{"formula": "Ti₂PdNiSi₄", "sg": "Pm, monoclinic", "xc": "r2SCAN meta-GGA", "volume [Å³/atom]": 13.6}